Simulation summary

According to HSE06 hybrid DFT, Mg on Hf's site next to W on Hf's site in monoclinic HfO2 (P21/c) (charge +1, spin 1/2, about C1 symmetry, nucleus: O with 1 Mg at 2.01 Å and 2 Hf at 2.01 to 2.05 Å, 2.75 Å from the atom with the most spin) (remark: this charge is never the stable one) has a ¹⁷O isotropic hyperfine coupling constant of -5.85 MHz, an axial component of the ¹⁷O hyperfine tensor, (A∥ − A_iso)/2 of -4.72 MHz, a ¹⁷O NQCC of 0.76 MHz, a ηQ of 0.25, an integrated spin magnetization in the atom's Voronoi volume of 0.026 electrons and a l = 0 projected spin population in the atom's PAW sphere of 0.001 electrons.
According to HSE06-D3(BJ) on r2SCAN+rVV10 geometries, a parallel bilayer of H-WTe2 on ZrS2 sliding from AbC AbA to AbC BcB stacking (stacking listed bottom to top, anions in uppercase, layers strained to a common in-plane lattice constant) (remark: not checked against measurements; rough, as the gap is nearly or fully closed) has a change in electrostatic potential difference across the slab (vacuum above minus vacuum below) of -27.2 mV and a magnitude of ΔP_2D/2 on switching (out-of-plane dipole per unit area) of 0.121 pC/m.
At the r2SCAN-D4/SMD//B3LYP-D4 with 12 explicit outer waters level, the electrode reaction [Cu(C8H4O4)(H2O)4] + e⁻ = [Cu(C8H4O4)(H2O)2]⁻ + 2 H2O in aqueous solution (ligand, in any protonation state: phthalate) (remark: the method's mean absolute error on like measurements is 0.30 V) shows an E° vs SHE of -0.06 V.
At the TASK on r2SCAN geometries level, Si-substituted InAlP2 (P-4m2, 3.12% of Al atoms replaced, dopant density 3.4×10²⁰ cm⁻³) (ordered alloy, neutral dopants in a periodic supercell, undoped r2SCAN lattice parameters, without SOC) (remark: not checked against measurements) shows a conduction valley energy at k = 0.21·Z (from Γ) relative to the CBM in the undoped host of 0.109 eV, a change on doping in the energy of the conduction valley at 0.21 of the way from Γ to Z relative to the band edge of -0.023 eV, an undoped-host energy of the conduction-band valley at R measured from the conduction band minimum of 0.103 eV and a shift on doping of the R conduction valley relative to the conduction band minimum of 0.040 eV.
At the HSE06 ΔSCF on r2SCAN+rVV10 geometries level, a surface O atom (bonded to Ga, Zn and In, and to In of the adsorbate; 2.0 Å below the adsorbate-free surface's top heavy atom) beside the adsorbed product of the step O-In(acac)2* + H2O → O-In(OH)(acac)* + Hacac (earlier: In(acac)3 binds at O-H and loses acac as Hacac) on non-crystalline InGaZnO4 carrying 6.9 OH per nm² of surface (adsorbed at an areal density of 0.86/nm²) (remark: its lab check passed, but had no case like this; one small patch, and a learned potential made the glass; the surface is metastable, as it has a lower form; the product may have lower forms) shows a BE(O 1s) relative to E_vac of the surface prior to adsorption (single-line experimental calibration) of 535.00 eV and an oxygen 1s core-electron binding energy shift (ΔCEBE) from the same level in the substrate of 0.46 eV.
According to HSE06 on r2SCAN geometries, an O atom (bonded to 3 In and 1 Zn; 2.80 Å from the defect) at an O vacancy holding two H (charge +2; as one H on metal and a hydroxyl; the missing O was bonded to 3 In and 1 Ga; nearest metals Ga at 1.8 Å, In at 2.2 Å, In at 2.5 Å, In at 2.8 Å and In at 3.6 Å) in amorphous 10:1:1 indium-gallium-zinc oxide (remark: such values missed their lab check; a learned potential made the glass; includes a lasting rearrangement of the glass) has a ¹⁷O C_Q of 3.87 MHz.
According to optB86b-vdW, a GeI2 bilayer with antiparallel layers shifting laterally from AbC AcB to AbC BaC stacking order (stacking listed bottom to top, anions in uppercase) (remark: the same calculation in r2SCAN+rVV10 missed its lab check; sensitive to the choice of valence shells) has a shear DW width (FK model) of 2.88 nm.
At the r2SCAN+rVV10 level, a single Ag adatom at an A step (with a square microfacet) of Zr(0001) (remark: this method missed its lab check on barriers; the slab's magnetism may be an artefact) shows an Ea for hopping on the upper terrace of 0.082 eV, an activation energy for adatom hopping along the foot of the step of 0.289 eV, an Ea for step descent by hopping (initial state at the upper step edge) of 0.537 eV, an Ehrlich-Schwoebel (ES) barrier, hopping mechanism, as descent saddle minus terrace saddle of 0.589 eV, a descent saddle-point energy for the exchange mechanism, relative to the upper-edge adsorption site of 0.512 eV and an EES (exchange), descent saddle relative to terrace saddle of 0.563 eV.
At the GGA-PBEsol level, rhodium atoms randomly occupying iridium lattice sites in iridium (Fm-3m) (N_defects/N_sites = 25.0/100) shows a ρ_calc of 20.3 g/cc and a volume change relative to the perfect crystal with the same number of lattice sites (uncertainty at least 0.5 percentage points) of -1.2 %.
At the GGA-PBEsol level, diffusion of the interstitial B along the (114)[1-10] symmetric tilt grain boundary in C11b MoSi2 (remark: not checked against measurements) shows a defect formation energy at the boundary minus that of the same defect in bulk MoSi2 of -1.47 eV.
At the r2SCAN-D4//ωB97X-D3(BJ) level, the gas-phase protolysis Ir(acac)(cod) + (CH3)2NNH2 → Ir(CH3N(CH3)NH)(cod) + Hacac (Hacac: acetylacetone (enol), acac: acetylacetonate, cod: 1,5-cyclooctadiene) (remark: the same calculation in ωB97M-V missed its lab check on transition metals' reaction enthalpies) shows an enthalpy of reaction at 298 K of 95.2 kJ/mol.
According to r2SCAN+rVV10, one Hf atom on free-standing monolayer 1T-HfSe2 with one Se vacancy in the upper face (where it lands from above) (remark: this method missed its lab check) has a Δz from the sheet mid-plane (positive upward) of 2.23 Å.